Relaxed structures from a DFT study of the aqueous cleavage of the Hf-N bond of Hf(NH2)3-NHHf(NH2)3 (a cluster model of a nitrogen-rich nitride of Hf) by HF; 3 further explicit waters

They can include metastable forms and fragments. Learned potentials proposed many of the starting structures.

The products' complex (1 F, 20 H, 2 Hf, 7 N and 3 O atoms, singlet), relaxed in B3LYP-D4 in a continuum of water:
33
pbc="F F F"
N 0.932 1.723 -0.119
Hf -1.111 1.148 1.048
N -1.48 3.444 0.352
N 0.105 2.42 2.877
N -2.693 1.283 2.453
Hf 0.823 -2.44 -1.444
N 0.779 -4.191 -2.565
N -1.246 -1.642 -2.129
N 3.137 -2.601 -1.017
F 1.4 -0.526 -1.911
O -2.03 0.492 -0.466
O -0.033 -0.456 1.723
O 0.31 -2.831 0.302
H 1.734 1.788 0.514
H 0.93 2.588 -0.665
H -0.889 4.142 0.812
H -2.447 3.714 0.548
H 1.097 2.592 2.693
H 0.067 1.877 3.743
H -3.675 1.068 2.276
H 0.511 -5.12 -2.237
H 1.037 -4.268 -3.551
H 1.144 0.96 -0.778
H -1.24 -1.312 -3.098
H 3.405 -3.509 -0.627
H 3.453 -1.891 -0.35
H -1.978 -2.355 -2.075
H 3.7 -2.471 -1.864
H -0.307 3.331 3.096
H 0.086 -1.298 1.222
H -2.619 1.601 3.42
H -1.344 3.573 -0.654
H -1.557 -0.835 -1.529
